| compound | case | functional | remark | initial-state Ge 2p binding-energy shift from the perfect crystal (one atom 2.4 Å from the defect's centre) [eV] | initial-state Ge 2p binding-energy shift from the perfect crystal (mean over 3 atoms 2.5 Å from the defect's centre) [eV] | initial-state Ge 2p binding-energy shift from the perfect crystal (one atom 3.9 Å from the defect's centre) [eV] | initial-state Ge 2p binding-energy shift from the perfect crystal (mean over 3 atoms 4.0 Å from the defect's centre, the lower in value of 2 sorts there) [eV] | initial-state Ge 2p binding-energy shift from the perfect crystal (mean over 5 atoms 4.0 Å from the defect's centre, the higher in value of 2 sorts there) [eV] | initial-state Ge 2p binding-energy shift from the perfect crystal (mean over 2 atoms 4.1 Å from the defect's centre) [eV] |
|---|---|---|---|---|---|---|---|---|---|
| diamond-cubic germanium | Au substitutional, at the experimental lattice parameters, charge state +1 | r2SCAN meta-GGA | such values missed their lab check; the ground state's spin is unsure; one k-point can split like atoms by about 0.3 eV | -0.50 | 0.18 | 0.20 | -0.04 | 0.19 | 0.01 |